{"formula": "Sn₃FeZr₅", "sg": "P6₃/mcm, hexagonal", "xc": "DFT (r2SCAN)", "5p orbital population per Sn atom (occupied states)": 3.0, "tin 5p band centre (filled states only, Fermi level at zero) [eV]": -2.59}